Calculated properties

orthorhombic N1 Y3 Zn1 (Pnma), Zn-site Cu (Cu_Zn), substituted fraction x = 1/8
functional: HSE06
remark: doubtful
substitution energy: 0.59 eV

FePbO3 (R-3)
functional: rev-vdW-DF2
calculated band gap: 0.00 eV

tetragonal Ag1 Zr5 (P4/mmm), (101) face, 9.2 Å thick
functional: HSE06
density of states within about 0.2 eV of the Fermi level: 0.853 states/eV per atom

orthorhombic Ga1 Pd1 Sc1 (Pnma)
functional: PBEsol+DMFT
calculated band gap: 0.00 eV

rhombohedral Al2 C3 Ti5 (R3̄m), Al-site Cr (Cr_Al), substituted fraction x = 1/8
functional: PBEsol
density of states within about 0.4 eV of the Fermi level: 0.437 states/eV per atom
spin polarisation near the Fermi level: 3.94 %
net spin moment of the cell: 3.744 μB
largest spin moment on one atom: 3.226 μB

orthorhombic Au2 Cs1 K2 (Cmc2₁), (100) face, 7.7 Å thick
functional: HSE06
remark: doubtful: it includes the strain energy of another functional's geometry
surface energy: 0.14 J/m2

hexagonal Al2 Ir1 Mg4 Pt1 (P6̄m2)
functional: PBEsol
lattice constant a: 4.342 Å
lattice constant c: 8.537 Å

1T-NbTe₂, two-dimensional structure, 4 ML
functional: LDA
work function: 4.87 eV

CrRh3 (P63/mmc)
functional: PBEsol+SOC
remark: doubtful
net magnetic moment: 0.18 μB/atom

monoclinic Sc1 Se4 Te1 (C2/m), two-dimensional structure, thickness 1 layer
functional: r²SCAN+rVV10
density of states within about 0.2 eV of the Fermi level: 0.511 states/eV per atom

SrYBS4 (P21/m), neutral S-on-B antisite, 28-atom cell
functional: r2SCAN
calculated widest gap near the Fermi level: 1.037 eV
calculated gap between filled and empty levels: 0.659 eV

hexagonal I7 Ta3 Te1 (P6₃mc), two-dimensional structure, 2 ML
functional: r²SCAN+D3(BJ)+SOC
remark: doubtful
electron affinity: 5.12 eV

TiAu2Zn2 (Cmcm), (110) surface, 8.2 Å film
functional: HSE06
density of states within about 0.2 eV of the Fermi level: 0.459 states/eV per atom

Ag5F4Br (I4/m), (100) surface, 7.8 Å film
functional: BEEF-vdW
remark: doubtful: the cells may differ in a second way, such as a distortion that only some of them made, so their differences needn't come from the stated change
ionization energy: 5.80 eV

S4 Sn1 Zr1, two-dimensional structure
functional: PBEsol
ionization energy: 6.52 eV

monoclinic Bi3 Pd2 Sr2 (C2/m)
functional: r2SCAN
density of states within about 0.2 eV of the Fermi level: 0.474 states/eV per atom

monoclinic As1 Ga1 Mg1 (C2), (100) face, 3.7 Å thick
functional: HSE12s
calculated smallest direct gap: 0.175 eV

La2Cu2GeSn (P-6m2), (11-20) surface, 4.4 Å film
functional: r2SCAN
surface energy: 1.13 J/m2

RuBiAs (P21/c), (010) surface, 9.7 Å film
functional: r²SCAN+SOC
calculated band gap: 0.00 eV

triclinic C4 Ge2 Pb2 Si3 Sn1 (P1)
functional: r2SCAN
mean distance from Pb to its 4 nearest neighbours: 2.584 Å

triclinic K4 O4 Sn1 (P1̄), K-site Ca (Ca_K) (site 4 of 4), substituted fraction x = 1/16
functional: r2SCAN
calculated widest gap near the Fermi level: 2.775 eV
calculated gap between filled and empty levels: 0.000 eV

CaPt5Sb (P-1), Sn substituting for Sb, 1 in 6
functional: PBEsol
mean distance from the doped site to its 4 nearest neighbours: 2.628 Å
change in volume per atom: 0.071 %

trigonal Ga1 Ir1 O6 Sr1 (P312), (112̄0) face, 5.1 Å thick
functional: r2SCAN
electron affinity: 5.26 eV

cubic Cl6 Mn1 Tl2 (Fm3̄m)
functional: LDA
largest spin moment on one atom: 2.626 μB
magnetocrystalline anisotropy (positive for an easy axis): 0.000 meV/atom
magnetocrystalline anisotropy per volume (positive for an easy axis): 0.000 MJ/m³
orbital moment of the most magnetic element: 0.007 μB